Computed values

BaPbZr₂O₆ (#25)
functional: PW91
remark: doubtful
hole mass (harmonic mean over directions): 1.652 m_e

SnTiO3 (Amm2), at 2.5 GPa
functional: GGA-PBEsol
hole mass (harmonic mean over directions): 0.420 m_e

Ge5HfN8 (R-3m)
functional: GGA-PBE
hole mass (harmonic mean over directions): 0.394 m_e

Sc₂AlN₃ (#71)
functional: LDA
hole mass (harmonic mean over directions): 0.394 m_e

BaSrZr2O6 (P4/mmm)
functional: optB88-vdW
remark: doubtful
hole mass (harmonic mean over directions): 1.219 m_e

ordered W₀.₅Mo₀.₅O₃ (#12)
functional: GGA-PBEsol
remark: doubtful: the gap is so narrow that the bands may be inverted
hole mass (harmonic mean over directions): 1.819 m_e

LaBiAl₂O₆ (#132)
functional: r²SCAN
hole mass (harmonic mean over directions): 1.061 m_e
energy relative to the I-42m order: 3.093 meV/atom

YInGa₂O₆ (#164), -1.5% biaxial strain in the (0001) plane
functional: LAK
hole mass (harmonic mean over directions): 2.063 m_e